Ba₂Ag₂CoO₂Se₂ (#139), (105) face, terminated by a half layer of O, with Ag beneath by r2SCAN => moment within spheres of topmost atoms (Co) 2.18 μB